Pd₃B₂ in P6₃/mmc
functional: DFT-r2SCAN
crystal density: 9.50 g cm⁻³
energy above the lowest-energy combination of other phases: 236 meV per atom
cohesive energy (E_coh): 4.95 eV/atom
N(EF): 0.33 per eV per atom

MgV2O6 in Cmce
functional: r2SCAN+rVV10
crystal density: 3.24 g cm⁻³
energy above the lowest-energy combination of other phases: 32 meV per atom
cohesive energy (E_coh): 5.86 eV/atom

TiV2Pd9 in P-3m1
functional: DFT-r2SCAN
crystal density: 10.44 g cm⁻³
energy above the lowest-energy combination of other phases: 4 meV per atom
cohesive energy (E_coh): 4.64 eV/atom
N(EF): 0.57 per eV per atom

Ca₂Hf₅O₁₂ in P-1
functional: DFT-r2SCAN
crystal density: 8.16 g cm⁻³
energy above the lowest-energy combination of other phases: 36 meV per atom
cohesive energy (E_coh): 7.38 eV/atom

CuMgV2O6 in P-1
functional: r2SCAN+U
crystal density: 4.33 g cm⁻³
energy above the lowest-energy combination of other phases: 20 meV per atom

Ba₂GaSe₃ in P-1
functional: DFT-r2SCAN
crystal density: 4.64 g cm⁻³
energy above the lowest-energy combination of other phases: 37 meV per atom
cohesive energy (E_coh): 4.21 eV/atom

germanium nitride in P-43m
functional: DFT-r2SCAN
crystal density: 5.57 g cm⁻³
energy above the lowest-energy combination of other phases: 184 meV per atom
cohesive energy (E_coh): 4.38 eV/atom
lab value: Ge3N4 (hexagonal): density 5.25 g/cm³ (powder, 298 K)

Mg2CoSe3 in Pmmn
functional: r2SCAN+rVV10
crystal density: 4.76 g cm⁻³
energy above the lowest-energy combination of other phases: 55 meV per atom
cohesive energy (E_coh): 3.82 eV/atom
N(EF): 0.16 per eV per atom